First-principles data

r2SCAN+rVV10 run on monoclinic Te₇O₁₂F₄ (C2, no. 5) finished: static dielectric constant = 19
r2SCAN+rVV10 run on KNbB2O6 (Cc) finished: static dielectric constant = 12